Calculated properties

[r²SCAN+rVV10] SrSn2Bi2 [P21/m]: average volume per atom = 31 Å3/atom
[DFT-r2SCAN] Mg2Pd3Sn [R-3m]: ε_2 at 3 eV excluding the intraband (Drude) term = 7.4, ε_2 at 5 eV excluding the intraband (Drude) term = 5.6
[r²SCAN+rVV10] Cl1 H2 Lu1 O2 [P21/m, #11]: elastic modulus c11 = 126 GPa, elastic modulus c12 = 50.2 GPa, elastic modulus c13 = 22.2 GPa, elastic modulus c22 = 168 GPa, elastic modulus c23 = 40.2 GPa, elastic modulus c33 = 99.4 GPa
[r²SCAN+rVV10] Na2B2O4(OH)4·6H2O [P-1, #2]: hole effective mass m_h* at 7° to the [01−1] axis = 9.6 m0, hole effective mass m_h* at 9° to the [101] axis = 22 m0, hole effective mass m_h* at 22° to the [1−10] axis = 47 m0